DFT results

According to r2SCAN, GaN (wurtzite), Sc content 41.7% of cation sites ((0001) film, -1% epitaxial strain, one Ga₂₈Sc₂₀N₄₈ SQS supercell, single-domain state) (remark: the same calculation in r2SCAN+rVV10 missed its lab check) has a d33,eff of a clamped film along the film normal of 6.40 pm/V. At the CCSD(T)//ωB97X-D3(BJ) level, neutral loss of NH₃ on electron ionization of gaseous HfCl₄(NH₃) (products: HfCl₄⁺ + NH₃ + 2 e⁻) (remark: not checked against measurements) shows a 0 K thermochemical threshold energy of 12.48 eV. At the r²SCAN on r²SCAN+rVV10 geometries level, a C atom (in CH3; bonded to 3 H, and to 3 W of the surface; one of 2 alike) of reacted HfCp2Me2 (split into C10H10Hf (on W) and 2 × CH3 (on W)) on clean W(110) (θ = 0.88 nm⁻²) (remark: other products may be lower) shows an initial-state Bader charge of C (no core hole) of -0.69 e, a Bader charge on C in the core-hole state, including the charge of the hole of -1.31 e and an adsorbate Bader electron gain in the core-hole state (overstates charge transfer) of 0.75. According to r²SCAN-D4//ωB97X-D3(BJ), electron attachment to an isolated ZrF(OH) molecule with dissociation into neutral ZrF and the OH⁻ anion (remark: not checked against measurements; a ground state's spin is unsure) has a 0 K thermochemical threshold energy of 3.94 eV. According to RPBE//rev-vdW-DF2, the reaction TaI* → Ta* + I* on Si-terminated TaSi2(10-12) (remark: the surface itself rearranges) has an activation barrier relative to the adsorbed reactant of 1.83 eV. According to PBEsol on r²SCAN geometries, the anti-phase boundary on the (110) plane in RhAl in Pm-3m (1/2[1-11] shift plus lateral slip off the ideal position, plane biaxially stretched by 2%) (remark: the same calculation in r2SCAN missed its lab check) has a planar fault energy of 736 mJ/m². According to B2GP-PLYP-D3(BJ)//ωB97X-D3(BJ), the gas-phase dissociative ionization e⁻ + MoSCl → MoS⁺ + Cl + 2 e⁻ (remark: not checked against measurements; spin-contaminated) has a 0 K thermochemical threshold energy of 11.89 eV. According to detailed balance with unit sticking on RPBE//rev-vdW-DF2, O₂ adsorbed on an aluminum-terminated γ-TiAl(110) slab (remark: the same calculation in rev-vdW-DF2 missed its lab check on binding energies; a stray imaginary mode, so a lower structure may lie near; some starts fell apart, so it may be short-lived) has a log10 of the rate constant for desorption in s⁻¹ at 200 °C of 0.2, a log10 of the rate constant for desorption in s⁻¹ at 300 °C of 2.8 and a log10 of the rate constant for desorption in s⁻¹ at 400 °C of 4.7. At the detailed balance with unit sticking on rev-vdW-DF2 level, HN(CH₃)₂ on the Al/Co-terminated (110) surface of CoAl (remark: this method missed its lab check on binding energies) shows a log10 of the rate constant for desorption in s⁻¹ at 200 °C of 6.6, a log10 of the rate constant for desorption in s⁻¹ at 300 °C of 8.4 and a log10 of the rate constant for desorption in s⁻¹ at 400 °C of 9.7. According to r2SCAN, copper diffusion by exchange with a vacancy in NiSi in Pnma (at a Si lattice site with a paired Si vacancy, cell axes ordered b < a < c) (remark: this method missed its lab check) has an extrinsic diffusion activation energy (fixed vacancy concentration) of 1.25 eV. At the transition-state theory on r²SCAN+rVV10 level, the reaction [C11H19O2]* + HfCp(NMe2)3 → NMe2* + [C11H19O2]Hf(C5H5)(NMe2)2* (HfCp(NMe2)3 = (cyclopentadienyl)tris(dimethylamido)hafnium) at a full inhibitor layer of 2,2,6,6-tetramethyl-3,5-heptanedione (enol) (bound by Hthd + OH* → C11H19O2* + H2O; 1.7 per nm²), less one molecule per cell, on amorphous HfO₂ with 6.7 OH/nm² (1.19 nm² supercell, gas pressure 10 Pa) (remark: not checked against measurements; from a constrained structure, not a true saddle; one patch of a glass that a learned potential made; with estimated vibrations) shows a log10 of the pre-exponential factor for the reaction from the adsorbed state in s⁻¹ at 250 °C of 11.0 and a lg(k/s⁻¹) for the reaction starting from the adsorbed state, 250 °C of -14.0. According to ωB97M-V//ωB97X-D3(BJ), the gas-phase dissociation ZnCl2(PMe3)⁻ → ZnCl2⁻ + PMe3 (remark: not checked against measurements) has a ΔE_diss(0 K) of 0.32 eV. According to harmonic transition-state theory on r²SCAN+rVV10//rev-vdW-DF2, the reaction Ir(MeCp)(chd)* + O* → Ir(MeCp)* + cyclo[CH(O)CHCH2CH2CHCH]* on Ir(111) precovered with 7.4 O per nm² (1.61 nm² cell, chd: 1,3-cyclohexadiene) (remark: the same calculation in rev-vdW-DF2 missed its lab check on clean surfaces' barriers; an adsorbed state may be short-lived; the path may rise further; only an estimate, as no saddle converged; may be too fast, as any rise to the separated fragments isn't counted) has a log10 of the forward reaction rate per site in s⁻¹ at unit coverages and 200 °C of -1.4, a log10 of the forward reaction rate per site in s⁻¹ at unit coverages and 300 °C of 1.1 and a log10 of the forward reaction rate per site in s⁻¹ at unit coverages and 400 °C of 2.9. At the r2SCAN level, cubic SiC (3C, F-43m) doped with 7.6×10²⁰ cm⁻³ N (1.56% of the Si sites) (non-SOC calculation, ordered array of charge-neutral dopants, undoped r2SCAN cell parameters, dopant point group 3m) (remark: not checked against measurements) shows a M_tot per dopant of 1 μB, a N magnetic moment of 0.20 μB and a magnetic moment on the atoms neighboring N of 0.29 μB. At the transition-state theory on r²SCAN+rVV10 (no better than guessing on published processes) level, the initial uptake of Hf(NO3)4 with no inhibitor on bare cobalt(0001) versus amorphous SiO₂, OH coverage 4.1 nm⁻² (precursor gas at 10 Pa) (remark: this method missed its lab check on sticking probabilities; first steps on ideal surfaces, not a film's selectivity; one patch of a glass that a learned potential made; the limits are for a further step that takes 1 s or no time; the slab has a lower form; this approach missed its lab check on selectivity; uptake on Co(0001) may be too high) shows a lower limit of the common logarithm of the Co(0001)-to-SiO₂ uptake-rate ratio at 150 °C of 0.0 and an upper bound for the uptake rate on Co(0001) relative to that on SiO₂, as log10, at 150 °C of 1.8. According to r2SCAN, GaN (P63mc) with Mg on 1.39% of the Ga sites (6.1×10²⁰ cm⁻³) (periodic array of neutral dopants, at the undoped r2SCAN lattice, no spin-orbit coupling) (remark: not checked against measurements) has a distance of the Fermi level below the top of the valence band when as many holes are added to the undoped host's rigid bands of 0.103 eV and a density of states at the Fermi energy for a rigid-band model of the pristine host with equal hole density of 9.5e+21 per eV per cm³. According to r²SCAN+rVV10, zinc blende Al0.67Sc0.33N with Si on 12.5% of the cation sites and compensating vacancies on 4.17% of the cation sites (stress-free, one quasi-random Al24Sc16Si6N48 cell) (remark: the same calculation in HSE06 missed its lab check) has a calculated Eg (counting any defect levels) of 2.2 eV. According to transition-state theory with Eckart tunneling on ωB97M-V//ωB97X-D3(BJ), the gas-phase reaction Al(CH3CH(CH3)O)(CH3)2 + Si(CH3)(OSiH3)3 → Al(CH3)3 + Si(OSiH3)3(OCH(CH3)2) (second reactant: a molecular model of a methyl; surface modeled: a low-k organosilicate) (remark: not checked against measurements; another of the model's groups binds in the highest saddle, which may lie too low) has a common logarithm of the limiting high-pressure reaction probability per collision at 100 °C of -16.1, a common logarithm of the limiting high-pressure reaction probability per collision at 200 °C of -14.6, a common logarithm of the limiting high-pressure reaction probability per collision at 300 °C of -13.5 and a common logarithm of the limiting high-pressure reaction probability per collision at 400 °C of -12.7. At the DD-PBE0 level, O interstitial in an amorphous In-Ga mixed oxide (In:Ga = 3:1 by moles of metal) (at the position where it settles into a peroxide moiety at charge 0, one O bridging In atoms at 2.12 and 2.24 Å, the other bridging In atoms at 2.20 and 2.28 Å) (remark: a learned potential made the glass; not checked against measurements, and a related check on crystals missed; a single hole may be bound too weakly; one site in one model) shows an effective electron–electron correlation energy U of -0.77 eV. According to PBE0-D3(BJ)//ωB97X-D3(BJ), the gas-phase dissociative ionization e⁻ + C3H6 → allyl + H⁺ + 2 e⁻ (parent molecule: propene, allyl: allyl radical) has a 0 K thermochemical threshold energy of 17.17 eV. According to r²SCAN+rVV10, monoclinic (P21/c) HfO2 with La on 12.5% of the cation sites and compensating vacancies on 3.12% of the O sites (clamped to the polar phase's (001) plane at -2% biaxial strain, in its own lowest orientation, one quasi-random Hf28La4O62 cell) has a calculated density of 9.794 g cm⁻³ and an effective polar optical phonon frequency of 324 cm^-1. According to binary-encounter-Bethe (BEB) theory on Hartree-Fock orbitals with an ωB97M-V threshold, gaseous S2Cl2 (name: disulfur dichloride) has a maximum total electron ionization cross section σ_max of 12.6 Å². At the scalar-relativistic r²SCAN level, an isolated pair of neutral Ni and Cd atoms (lowest electronic state found, the interaction energy over the bare nuclei's repulsion) (remark: not checked against measurements) shows a V(r)/[Z₁Z₂e²/(4πε₀r)] at a separation of 2.2 Å of -3.89e-05 and a V(r)/[Z₁Z₂e²/(4πε₀r)] at a separation of 2.4 Å of -8.12e-05. At the LAK on r²SCAN geometries level, a Ga atom (neighbours O at 1.82, 1.85, 1.85 and 1.86 Å; nearest metal Ga at 3.06 Å; 2.46 Å from the defect) at interstitial H (charge 0; as H on metal; nearest metals Zn at 1.7 Å, Ga at 2.0 Å, Zn at 2.3 Å, Ga at 2.5 Å and Ga at 3.4 Å) in amorphous In-Ga-Zn oxide (In:Ga:Zn = 1:1:2) (remark: a learned potential made the glass; the structure isn't a minimum in HSE06; this form is never the stable one in HSE06) shows a s-orbital spin population in the atom's PAW sphere of -0.002 electrons, a p-orbital spin population in the atom's PAW sphere of -0.004 electrons and an atomic d spin population ρd within the PAW radius of -0.001 electrons. At the RPBE level, a single Co adatom on Rh(111) (remark: the same calculation in r2SCAN+rVV10 missed its lab check on metal adatoms) shows an energy of adsorption from the free atom (negative for stable adsorption) of -3.190 eV. At the RPBE on rescaled rev-vdW-DF2 geometries level, Ge_Al in CuAl₂(001) (θ phase, Al termination, depth 2.3 Å) (remark: the same calculation in rev-vdW-DF2 missed its lab check on pure metals; reference state: not fully relaxed; reference state: run without spin, though it may be magnetic) shows a seg. energy (ref. like site at depth 4.7 Å, negative favors this site) of 0.04 eV. According to RPBE//rev-vdW-DF2, CH₃CHCH₂(ads) on IrSi(011) (b < a < c setting) with outermost Si layer (remark: the same calculation in rev-vdW-DF2 missed its lab check) has a chemisorption or physisorption energy (negative if bound) of -0.24 eV and an energy of formation from CH₄(g) and H₂(g) of 2.80 eV. At the ωB97M-V//ωB97X-D3(BJ) level, the gas-phase dissociation Rh(acac)(C2H4)⁻ → Rh(acac)⁻ + C2H4 (acac: acetylacetonato) (remark: not checked against measurements; a ground state's spin is unsure; spin-contaminated) shows a ΔE_diss(0 K) of 2.25 eV. According to PBEsol, Bi-doped monoclinic Hf₀.₅Zr₀.₅O₂ (P21/c) with Bi on 18.8% of cation sites and charge-compensating vacancies on 4.69% of O sites (cell and ions relaxed to zero stress, single Hf₁₃Zr₁₃Bi₆O₆₁ SQS cell) (remark: not checked against measurements) has an energy relative to the polar orthorhombic Pca2_1 phase of 7.6 meV per formula unit. At the PBEsol + Boltzmann transport with a constant mean free path level, LuAg₂ in I4/mmm (r2SCAN-optimized geometry) (remark: the same calculation in r2SCAN missed its lab check) shows an apparent carrier concentration from the magnitude of the mean Hall coefficient at 295 K of 4.79 ×10²² cm⁻³ and a Hall-effect mobility at 295 K per nm of carrier mean free path of 0.823 cm²/(V s). According to r2SCAN, a Ga atom (bonded to 4 O; to 5 O without the defect; 3.58 Å from the defect) at interstitial H (charge -1; as a hydroxyl; nearest metals Zn at 2.4 Å, Zn at 2.5 Å, Ga at 2.8 Å, Ga at 2.9 Å and Zn at 2.9 Å) in amorphous oxide with a metal composition of In:Ga:Zn = 1:3:6 (remark: such values missed their lab check; a learned potential made the glass; it may ionize in a larger cell; metals trap two of the electrons, and in HSE06 such forms are almost never as stable as charge +1; the sign means little, as η is near 1) has a NQCC C_Q for Ga-71 of 24.3 MHz and an EFG asymmetry parameter η of 0.93. According to harmonic transition-state theory on rev-vdW-DF2, the reaction Si2H6* → 2 SiH3* on Si-terminated ZrSi2(021) (axes c < a < b) (remark: this method missed its lab check on barriers; DFT didn't follow the whole path) has a common logarithm of the rate constant of the back reaction in s⁻¹ per site, at 300 °C and unit coverages of -3.7 and a base-10 logarithm of the reactive sticking coefficient at 300 °C of -0.5.